PET-OMat-S (machine-learned potential) predicts that Sn4GeSeTe4 (space group R3m) (at 3 gigapascals) has a cell volume per atom of 28.8 Å^3/atom.